First-principles data

At the optB88-vdW//rev-vdW-DF2 level, AlH3Cl adsorbed on the Al/Sc-terminated Al3Sc(111) surface (remark: the same calculation in rev-vdW-DF2 missed its lab check; some starts fell apart, so it may be short-lived) shows a formation energy w.r.t. Al(s) + HCl(g) + H2(g) of -2.12 eV.